DFT results

| Formula | Case | Method | Remark | Initial-state W 4f XPS shift produced by the defect at a single atomic site 3.0 Å from its center [eV] | Initial-state O 1s XPS shift produced by the defect at a single atomic site 3.1 Å from its center [eV] | Initial-state W 4f XPS shift produced by the defect at a single atomic site 3.2 Å from its center [eV] | Initial-state O 1s XPS shift produced by the defect at a single atomic site 3.3 Å from its center [eV] | Initial-state O 1s XPS shift produced by the defect at a single atomic site 3.4 Å from its center [eV] | Initial-state Zr 3d XPS shift produced by the defect at a single atomic site 3.4 Å from its center [eV] |
|---|---|---|---|---|---|---|---|---|---|
| orthorhombic Hf0.5Zr0.5O2 between W(001) electrodes with 6.0 more O per nm² | H on O's site (1.1 Å outside the electrode's outer plane that the polarization points towards; nearest its centre are H at 0.0 Å, W at 2.0 Å and W at 2.0 Å) in a stack | PBEsol on r²SCAN geometries | atoms' shifts narrowly missed their lab check; one small model of the interface; the stack has a lower, rebuilt form; includes a wider rearrangement of the stack | 0.08 | 0.25 | 0.09 | 0.16 | 0.48 | 0.30 |